Computed values

RPBE run on ZrCuSi2(111) surface [P4/nmm, #129] finished: DFT (RPBE) adsorption energy for H* = -0.46 eV, DFT (RPBE) adsorption energy for N* = -0.23 eV, ΔE_H* − ΔE_N* (RPBE) = -0.227 eV